Computed values

PdN2F14 (space group I4/m), +4.5% biaxial strain in the (001) plane, other dimensions held by r2SCAN+D3(BJ) -> calculated minimum vertical band gap 2.657 eV